| formula | space group | system | theory | remark | result |
|---|---|---|---|---|---|
| GaVO4 | Cmcm, #63 | - | r²SCAN | - | lowest optical phonon at the zone centre (negative if imaginary) 157.7 cm⁻¹; mean electronic relative permittivity 4.141; long-wavelength refractive index (mean over directions) 2.035 |
| NiAgAl2 | Fm-3m, #225 | - | HSE12s | - | lowest optical phonon at the zone centre (negative if imaginary) 109.8 cm⁻¹ |
| Ba4PCl5 | Immm | - | PBEsol | - | lowest optical phonon at the zone centre (negative if imaginary) 41.98 cm⁻¹; mean electronic relative permittivity 3.849; long-wavelength refractive index (mean over directions) 1.962 |
| Ni2GeO4 | Fd-3m | -1% biaxial strain in the (001) plane | PBEsol0 | - | lowest optical phonon at the zone centre (negative if imaginary) 172.6 cm⁻¹ |
| TaCuAl | Imma, #74 | - | EAM (force field) | doubtful: it relaxed to a cell whose proportions differ from the given one's by over 8% | lowest optical phonon at the zone centre (negative if imaginary) -51.04 cm⁻¹ |
| SrAuAg | P-6m2, #187 | - | optB88-vdW | - | lowest optical phonon at the zone centre (negative if imaginary) 54.92 cm⁻¹ |
| Ti4NiZn | P4/mmm, #123 | - | PBEsol | - | lowest optical phonon at the zone centre (negative if imaginary) 120.3 cm⁻¹; resistivity from phonons at 300 K (in the basal plane) 39.16 μΩ cm; resistivity from phonons at 300 K (along c) 78.58 μΩ cm; electron-phonon coupling constant λ 0.426; electrons' mean free path at 300 K 3.326 nm |
| Rb2Li2ThO4 | C2/m | - | r²SCAN | - | lowest optical phonon at the zone centre (negative if imaginary) 44.94 cm⁻¹; mean electronic relative permittivity 3.211; long-wavelength refractive index (mean over directions) 1.792 |